Computed values

[PBEsol] (11-20) Cu4Ag2Ni surface in R3m, #160, slab thickness = 5.3 Å: magnetization M = 0.05 Bohr magnetons per atom
[PBEsol] ordered In0.625Al0.375As in P222, #16: calculated largest energy gap near the Fermi level = 0.405 eV, calculated electronic gap between occupied and empty levels = 0.405 eV
[r2SCAN] WB4 in P6_3/mmc, #194, H_i⁰, 40 atoms per supercell: mean density of states in a window of roughly ±0.4 eV centred on EF = 0.089 states/eV per atom
[LDA] NbHf4TiC6 in P3m1, #156, Zr_Hf (site 1 of 4), 1 in every 16 substituted: mean density of states in a window of roughly ±0.4 eV centred on EF = 0.215 states/eV per atom
[PET-OMat-S (machine-learned potential)] Ga3In3Sc2N8 in P3m1, #156, Sc_In⁰ (site 3 of 3), 48-atom simulation cell, with respect to the elemental phases: defect formation enthalpy ΔHf = -3.49 eV
[LDA] V2GaC in P63/mmc: mean density of states in a window of roughly ±0.4 eV centred on EF = 0.584 states/eV per atom
[r²SCAN+rVV10+SOC] Ga6PdPtBa2 in R-3m, #166: mean density of states in a window of roughly ±0.4 eV centred on EF = 0.262 states/eV per atom
[vdW-DF-C09] (001) InCa3N3 surface in Cmcm, #63, slab thickness = 7.5 Å (remark: doubtful: it includes the strain energy of another functional's geometry): surface energy per unit area = 0.90 J m-2